{"compound": "pilsenite (Bi4Te3)", "space_group": "R-3m", "method": "r²SCAN+rVV10", "net spin moment [μ_B/atom]": 0.00}
{"compound": "SrIn3Pb", "space_group": "I-4m2, No. 119", "method": "PBEsol", "net spin moment [μ_B/atom]": 0.00}